Simulation summary

* low-density amorphous InGaZnO4 (mass density 5.53 g/cm³) containing an H_i defect, 168-atom sample no. 6: HISS + transition-state theory with r2SCAN prefactors (remark: a learned potential made the glass; the activation energy is too high, to judge by measurements) log10 of the defect's diffusivity in cm²/s (at 100 °C, Fermi level at the conduction band minimum, with trapping at charge -1) -20.6, log10 of the defect's diffusivity in cm²/s (at 200 °C, Fermi level at the conduction band minimum, with trapping at charge -1) -16.8, log10 of the defect's diffusivity in cm²/s (at 300 °C, Fermi level at the conduction band minimum, with trapping at charge -1) -14.4, log10 of the defect's diffusivity in cm²/s (at 400 °C, Fermi level at the conduction band minimum, with trapping at charge -1) -12.7